Simulation summary

Q: What does rMS-RPBEl give for a neutral missing indium atom (VIn) (site 1 of 3) in AlAs6In5 (P-1, triclinic) (36-atom cell)?
A: The density of states within about 0.4 eV of the Fermi level is 0.383 states/eV per atom.

Q: What does r2SCAN give for a neutral aluminum antisite on the iron site (AlFe) (site 1 of 2) in Al4Fe8U (C2/m, monoclinic) (26-atom cell) (remark: doubtful)?
A: The density of states within about 0.4 eV of the Fermi level is 0.667 states/eV per atom, the spin polarisation near the Fermi level is -34.22 %, the net spin moment of the cell is 26.38 μB and the largest spin moment on one atom is 2.619 μB.

Task: estimate the LDA result for a neutral missing iron atom (VFe) in Al9BaFe2 (P6/mmm, hexagonal) (24-atom cell).
Answer: density of states within about 0.4 eV of the Fermi level 0.434 states/eV per atom

Q: What does rev-vdW-DF2 give for a substitutional phosphorus impurity at the boron site (PB) in B2LaOs2 (Fddd, orthorhombic) (1 in 12)?
A: The density of states within about 0.4 eV of the Fermi level is 0.385 states/eV per atom.

Q: What does HSE12 give for a neutral Sb vacancy in AuBi2Sb (R-3m) (28-atom cell)?
A: The density of states within about 0.4 eV of the Fermi level is 0.392 states/eV per atom.

Q: What does HISS give for Ba5Ga5Si (P-6m2, hexagonal) (remark: doubtful)?
A: The density of states within about 0.4 eV of the Fermi level is 0.244 states/eV per atom.

Task: estimate the HSEsol result for a neutral missing indium atom (VIn) in Ge2InSr5 (Fmmm, orthorhombic) (32-atom cell).
Answer: density of states within about 0.4 eV of the Fermi level 0.493 states/eV per atom

Q: What does rMS-RPBEl give for Co substituting for Ga in D019 Fe3Ga (P63/mmc) (1 in 6)?
A: The density of states within about 0.4 eV of the Fermi level is 0.746 states/eV per atom, the spin polarisation near the Fermi level is -49.27 %, the net spin moment of the cell is 45.33 μB and the largest spin moment on one atom is 2.537 μB.

Q: What does OFR2 give for MoSe4Ta (Pmma, orthorhombic)?
A: The density of states within about 0.4 eV of the Fermi level is 0.540 states/eV per atom.

Task: estimate the MS-PBEl result for ordered ZrTa2MoSi0.5Ge1.5 (C2, monoclinic).
Answer: density of states within about 0.4 eV of the Fermi level 0.678 states/eV per atom

Task: estimate the PBEsol result for a substitutional phosphorus impurity at the nitrogen site (PN) in MoN2Ti (P-3m1, trigonal) (1 in 18).
Answer: density of states within about 0.4 eV of the Fermi level 0.388 states/eV per atom

Task: estimate the r2SCAN result for Ca9In4 (I4/m).
Answer: density of states within about 0.4 eV of the Fermi level 0.763 states/eV per atom

Q: What does BEEF-vdW give for a neutral silicon antisite on the gallium site (SiGa) (4-fold site) in Ga3La2Pd4Si (C222, orthorhombic) (30-atom cell)?
A: The density of states within about 0.4 eV of the Fermi level is 0.599 states/eV per atom.

Q: What does PBEsol give for a neutral Ti vacancy (site 1 of 5) in Ti12AgIn3 (P4/mmm) (32-atom cell)?
A: The density of states within about 0.4 eV of the Fermi level is 1.325 states/eV per atom.

Q: What does HSE06 give for Y3ZrO (Pm-3m)?
A: The density of states within about 0.4 eV of the Fermi level is 1.042 states/eV per atom.

Task: estimate the PBEsol result for a substitutional lead impurity at the zirconium site (PbZr) in BI12Zr6 (R-3, rhombohedral) (1 in 12) (remark: doubtful: the average over energy may be far from the value at the Fermi level itself, and can even change the other way).
Answer: density of states within about 0.4 eV of the Fermi level 0.141 states/eV per atom